Computed values

At the DFT (r2SCAN) level, Sn2PtPd3La2 (space group #156) shows an unscreened intraband plasma energy of 4.79 eV, a minimum principal-axis bare plasma energy ħω_p,min of 3.63 eV, a lowest-energy plasmon of 11.75 eV, a plasmonic figure of merit −ε′/ε″ at 633 nm of 0.06, a fraction of incident sunlight absorbed by an opaque specimen of 44 % and a daylight transmission at 10 nm thickness of 47 %. At the DFT (r2SCAN) level, IrNi2Zr (space group #123) shows an unscreened intraband plasma energy of 4.18 eV, a minimum principal-axis bare plasma energy ħω_p,min of 3.94 eV, a lowest-energy plasmon of 8.49 eV, a fraction of incident sunlight absorbed by an opaque specimen of 41 %, a daylight transmission at 10 nm thickness of 10 % and a spectral width of the indefinite-permittivity range of 0.00 eV. According to r2SCAN+rVV10, RhPt2S6 (space group #12) has an unscreened intraband plasma energy of 1.94 eV, a minimum principal-axis bare plasma energy ħω_p,min of 1.17 eV, a lowest-energy plasmon of 1.02 eV, a transparency bandwidth above the plasmon resonance of 0.00 eV, a fraction of incident sunlight absorbed by an opaque specimen of 62 % and a daylight transmission at 10 nm thickness of 36 %. According to DFT (r2SCAN), CuPt2Pd6 (space group #12) has an unscreened intraband plasma energy of 5.60 eV, a minimum principal-axis bare plasma energy ħω_p,min of 4.97 eV, a lowest-energy plasmon of 22.17 eV, a plasmonic figure of merit −ε′/ε″ at 633 nm of 1.1, a fraction of incident sunlight absorbed by an opaque specimen of 22 % and a daylight transmission at 10 nm thickness of 25 %. At the DFT (r2SCAN) level, dimolybdenum carbide (space group #166) shows an unscreened intraband plasma energy of 6.12 eV, a minimum principal-axis bare plasma energy ħω_p,min of 5.38 eV, a plasmonic figure of merit −ε′/ε″ at 633 nm of 0.02, a fraction of incident sunlight absorbed by an opaque specimen of 41 %, a daylight transmission at 10 nm thickness of 26 % and a spectral width of the indefinite-permittivity range of 0.00 eV. At the DFT (r2SCAN) level, Al4PtCa (space group #51) shows an unscreened intraband plasma energy of 3.15 eV, a minimum principal-axis bare plasma energy ħω_p,min of 3.00 eV, a lowest-energy plasmon of 14.95 eV, a fraction of incident sunlight absorbed by an opaque specimen of 43 %, a daylight transmission at 10 nm thickness of 12 % and a spectral width of the indefinite-permittivity range of 0.00 eV. According to DFT (r2SCAN), InRhSc2 (space group #123) has an unscreened intraband plasma energy of 4.11 eV, a minimum principal-axis bare plasma energy ħω_p,min of 4.06 eV, a lowest-energy plasmon of 12.38 eV, a fraction of incident sunlight absorbed by an opaque specimen of 46 %, a daylight transmission at 10 nm thickness of 29 % and a spectral width of the indefinite-permittivity range of 0.00 eV. According to r2SCAN+rVV10, Ho2Sb5 (space group #11) has an unscreened intraband plasma energy of 1.87 eV, a minimum principal-axis bare plasma energy ħω_p,min of 0.92 eV, a lowest-energy plasmon of 15.46 eV, a fraction of incident sunlight absorbed by an opaque specimen of 44 %, a daylight transmission at 10 nm thickness of 19 % and a spectral width of the indefinite-permittivity range of 0.00 eV.